RbAuS2O8 in P-1, #2 by hybrid DFT (HSE06) => formation energy from the elements -1.3 eV/atom